{"formula": "monoclinic HfO2", "sg": "P21/c", "case": "Sc on Hf's site next to Sn on Hf's site, charge 0, spin 1/2, about C1 symmetry, nucleus: Sn with 7 O at 2.03 to 2.42 Å, part of the defect, 5.83 Å from the atom with the most spin", "xc": "DD-PBE0 on HSE06 geometries", "remark": "the isotropic part lacks core polarization", "¹¹⁹Sn isotropic hyperfine parameter [MHz]": 2.71, "anisotropic part (A∥ − a)/2 of the ¹¹⁹Sn hyperfine interaction [MHz]": -0.12}
{"formula": "rutile SnO2", "sg": "P42/mnm", "case": "complex of Ga incorporated on the Sn sublattice and Sb incorporated on the Sn sublattice (Ga_Sn–Sb_Sn), charge +1, spin 1/2, about Cs symmetry, nucleus: Sn with 6 O at 2.03 to 2.21 Å, 2.21 Å from the atom with the most spin", "xc": "PBEsol on HSE06 geometries", "remark": "the isotropic part lacks core polarization", "¹¹⁹Sn isotropic hyperfine parameter [MHz]": 134, "anisotropic part (A∥ − a)/2 of the ¹¹⁹Sn hyperfine interaction [MHz]": 3.74}